DFT results

1. Ba8SbAs3 (space group Amm2): WC (remark: doubtful: it includes the strain energy of another functional's geometry) E_mix (ref. Ba2As and Ba2Sb, both I4/mmm) 9.107 meV atom⁻¹